Computed values

compound & space group & theory & magnitude of the largest Yb magnetic moment within atomic spheres [μB] \\
\hline
Rb2NaYbBr6 & Fm-3m & HSE06 & 0.98 \\